Computed values

## tetragonal BeCd3S4 (No. 121)
HSE results
calculated minimum vertical band gap: 2.723 eV

## RuCl2F6 (R-3)
HSE12 results
maximum atom-resolved spin moment: 2.310 μ_B

## NbMoIr2Co4 (Amm2)
r²SCAN results
polycrystalline longitudinal elastic wave velocity vl: 5.769 km s⁻¹
transverse sound velocity vt of the polycrystalline aggregate: 3.225 km s⁻¹
Debye temperature (elastic): 456.0 K

## tetragonal NaAlSiS4 (No. 82), using the AgAlSiS4 cell parameters
MS0 results
calculated bandgap: 4.5 eV

## trigonal NbSi2C3 (No. 156), at 9 GPa
GGA-PBEsol results
electronic density of states near the Fermi level (within about 0.4 eV): 0.232 states/eV per atom

## orthorhombic BaIr2Ga5 (No. 71)
GGA-PBEsol results
formation energy: -0.5 eV per atom

## rhombohedral Na2ZnSnCl6 (No. 146)
HSE results
calculated minimum vertical band gap: 4.076 eV

## cubic Ba3GeO5 (No. 215)
GGA-PBEsol results
conduction-band effective mass: 0.40 m_0